Simulation summary

[harmonic transition-state theory on optB88-vdW//rev-vdW-DF2] Al(CH3)ClI* dissociation into AlClI* and CH3* on the Al/Sc-terminated Al3Sc(111) surface (remark: the same calculation in rev-vdW-DF2 missed its lab check on barriers): log10 of the forward rate constant in s⁻¹ (200 °C) = 1.4, log10 of the forward rate constant in s⁻¹ (300 °C) = 3.3, log10 of the forward rate constant in s⁻¹ (400 °C) = 4.6, log10 of the backward rate constant in s⁻¹ (300 °C, per site at unit coverages) = 7.8, log10 of the reaction probability per collision from the gas (300 °C) = 0.0
[HSE06 ΔSCF on r2SCAN geometries] β-gallium oxide, As substitutional on Ga, charge +2, on the Ga site with 4 O at 1.84 to 1.87 Å, atom: O with 1 As at 1.71 Å and 2 Ga at 1.93 to 2.13 Å, 1.7 Å from the defect (remark: such values missed their lab check): core-level O 1s binding-energy shift (relative to the same site in the perfect crystal) = 2.22 eV, core-level O 1s binding-energy shift (relative to the mean over O's sites in the perfect crystal) = 2.35 eV
[r2SCAN-D4/SMD//B3LYP-D4] the aqueous cleavage of the Si-O bond of Si(CH3)2(OH)-OSiH3 (a cluster model of a low-k organosilicate) by HF with H3O⁺, 3 further explicit waters, etchant at 1 mol/L, its parts already together, direct path with no adduct (remark: this method missed its lab check): Gibbs energy of the reactant complex relative to the separated reactants (25 °C) = 21.1 kJ/mol, Gibbs energy of the transition state relative to the separated reactants (Si-F forms, Si-O breaks and 3 H transfers, 25 °C) = 79.8 kJ/mol, Gibbs energy of the product complex relative to the separated reactants (25 °C) = 10.9 kJ/mol
[a collision-limit estimate on r2SCAN-D4//PBE0-D3(BJ)] gas-phase reaction PdMe2(cod) → PdMe2 + cod, cod: 1,5-cyclooctadiene (remark: not checked against measurements): log10 of an upper bound on the high-pressure rate constant in s⁻¹ (200 °C) = 0.4, log10 of an upper bound on the high-pressure rate constant in s⁻¹ (300 °C) = 3.8, log10 of an upper bound on the high-pressure rate constant in s⁻¹ (400 °C) = 6.1
[RPBE//rev-vdW-DF2] ring cleavage of cyclo[CCHCHCHCH](a) to give CHCHCHCHC(a) on PtSi (Si-terminated (011) surface, cell edges b < a < c) (remark: not checked against measurements; the surface itself rearranges): reaction energy (each species adsorbed separately) = 0.51 eV
[r2SCAN with HSE06 band edges] zirconia (P42/nmc), Mo substitutional on Zr, optimal growth conditions for doping, Mo at 0 eV and Zr at -4.82 eV on a chemical-potential scale where the pure elements are 0 (remark: not checked against measurements): formation energy with Fermi level at valence band top (charge +2) = -5.20 eV, formation energy with Fermi level at valence band top (charge +1) = -2.32 eV, formation energy with Fermi level at valence band top (charge 0) = 0.83 eV, formation energy with Fermi level at valence band top (charge -1) = 5.93 eV, formation energy with Fermi level at valence band top (charge -2) = 11.19 eV, formation energy with Fermi level in mid gap = 0.50 eV
[RPBE//r2SCAN+rVV10] HfF4 surface with (100) orientation, reaction Hf(HCOO)3* + F* → Hf vacancy + HfF(HCOO)3(g) at a top Hf atom (originally bonded to 6 F), surface unit cell of 1.52 nm² (remark: not checked against measurements): desorption energy of the etch product = 0.94 eV
[transition-state theory on r2SCAN+rVV10] bare C54-TiSi2(001), MoO2Cl2 adsorbed on a full inhibitor layer of acetic acid (bound by AcOH → C2H3O2* + H*; 3.2 per nm²), less one molecule per cell,, 1.57 nm² cell (remark: not checked against measurements; the slab has a lower form; with estimated vibrations): Arrhenius activation energy of molecular desorption (400 °C) = 2.92 eV, log10 of the prefactor of molecular desorption in s⁻¹ (400 °C) = 17.9, log10 of the rate constant of molecular desorption in s⁻¹ (250 °C) = -10.3, log10 of the rate constant of molecular desorption in s⁻¹ (400 °C) = -4.0, log10 of the rate constant of molecular desorption in s⁻¹ (550 °C) = 0.0